| crystal | symmetry | case | method | remark | result |
|---|---|---|---|---|---|
| Pd2Au | I4/mmm | - | DFT-LDA | - | density of states within about 0.4 eV of the Fermi level 1.284 states/eV per atom |
| 6R-TaSe₂ | - | Gd incorporated on the Ta sublattice (Gd_Ta) (site 2 of 2), site fraction 1/8 | rVV10+SOC | - | density of states within about 0.4 eV of the Fermi level 0.500 states/eV per atom; net spin moment of the cell 7.243 μB; largest spin moment on one atom 6.743 μB; largest orbital moment on one atom, in size 0.023 μB |
| TaSn₃S₄Se₄ | Pm, #6 | Te incorporated on the Se sublattice (Te_Se) (site 1 of 3), site fraction 1/8 | mBEEF | - | density of states within about 0.4 eV of the Fermi level 0.233 states/eV per atom |
| NaCu₄S₄ | P3̄m1, #164 | I incorporated on the S sublattice (I_S) (next to 4 Cu), 25% I doping | DFT-LDA | - | density of states within about 0.4 eV of the Fermi level 0.353 states/eV per atom |
| Mg₁₉Sn₂In₃ | P1, #1 | pair in the far arrangement | r²SCAN | - | density of states within about 0.4 eV of the Fermi level 0.382 states/eV per atom |
| PtAg₂Cu₅ | Cm, #8 | - | GGA-PBEsol | - | density of states within about 0.4 eV of the Fermi level 0.325 states/eV per atom |
| Sc₄Rh₂CuZn | R3̄m, #166 | - | DFT-LDA | - | density of states within about 0.4 eV of the Fermi level 0.665 states/eV per atom |
| DyNi₂Ge₂ | I4/mmm, #139 | - | optB88-vdW+U | - | density of states within about 0.4 eV of the Fermi level 1.148 states/eV per atom; spin polarisation near the Fermi level -41.20 %; largest spin moment on one atom 4.370 μB |
| Pd₆CuIn₅ | C2/m, #12 | neutral In vacancy (V_In) (site 1 of 3), 24-atom host supercell | GGA-PBEsol | - | density of states within about 0.4 eV of the Fermi level 0.394 states/eV per atom |
| Pd3Au2In2 | R-3m | - | optB88-vdW | - | density of states within about 0.4 eV of the Fermi level 0.341 states/eV per atom |
| In6AlP3As4 | Cm | - | r²SCAN | - | density of states within about 0.4 eV of the Fermi level 0.411 states/eV per atom |
| V₃Mo₅N₈ | P2/m, #10 | neutral N vacancy (Vac_N) (site 2 of 4), 32-atom host supercell | optB88-vdW | - | density of states within about 0.4 eV of the Fermi level 0.408 states/eV per atom |
| Pd11In5 | P2/m | neutral Pd vacancy (site 2 of 7), 32-atom cell | r2SCAN+SOC | - | density of states within about 0.4 eV of the Fermi level 0.357 states/eV per atom |
| TiAl3-type Pd₃In | - | Ni incorporated on the In sublattice (Ni_In), site fraction 1/8 | r2SCAN+rVV10 | - | density of states within about 0.4 eV of the Fermi level 0.643 states/eV per atom; spin polarisation near the Fermi level -8.12 %; net spin moment of the cell 1.657 μB; largest spin moment on one atom 1.278 μB |
| Y₂Hf₃Zn₂ | R3m, #160 | - | optB88-vdW | - | density of states within about 0.4 eV of the Fermi level 0.727 states/eV per atom |
| TiVS2 | P-31m | - | GGA-PBEsol | - | density of states within about 0.4 eV of the Fermi level 0.699 states/eV per atom |
| Cr3N2 | R-3c | - | MS1 | - | density of states within about 0.4 eV of the Fermi level 0.927 states/eV per atom |
| HfZr₅N₆ | P6̄m2, #187 | Sc incorporated on the Zr sublattice (Sc_Zr) (site 1 of 3), site fraction 1/20 | HSE12 | - | density of states within about 0.4 eV of the Fermi level 0.184 states/eV per atom |
| CaNi4O8 | R-3m | Co substituting for Ni (site 1 of 2), 1 in 8 | r²SCAN | - | density of states within about 0.4 eV of the Fermi level 0.397 states/eV per atom; spin polarisation near the Fermi level 47.88 %; net spin moment of the cell 2.913 μB; largest spin moment on one atom 1.642 μB |
| HfTi₂N₃ | P4/nmm, #129 | C incorporated on the N sublattice (C_N) (next to 6 Ti), site fraction 1/24 | HSE03 | - | density of states within about 0.4 eV of the Fermi level 0.320 states/eV per atom |
| Sr₂Ga₃ | Fdd2, #43 | Ge incorporated on the Ga sublattice (Ge_Ga) (10-fold site), site fraction 1/18 | r²SCAN | - | density of states within about 0.4 eV of the Fermi level 0.455 states/eV per atom |
| NiFe₃Co₃ | Fmm2, #42 | - | r²SCAN | - | density of states within about 0.4 eV of the Fermi level 0.620 states/eV per atom; spin polarisation near the Fermi level -57.60 %; largest spin moment on one atom 2.909 μB |
| Ni₄AgIn | F4̄3m, #216 | Au incorporated on the Ag sublattice (Au_Ag), site fraction 1/4 | HISS | not the ground state; doubtful | density of states within about 0.4 eV of the Fermi level 0.558 states/eV per atom |
| Fe₂RhPd₉ | P4/mmm, #123 | neutral Pd vacancy (V_Pd) (site 1 of 4), 48-atom host supercell | GGA-PBEsol | - | density of states within about 0.4 eV of the Fermi level 1.223 states/eV per atom; spin polarisation near the Fermi level -20.09 %; net spin moment of the cell 34.4 μB; largest spin moment on one atom 3.333 μB |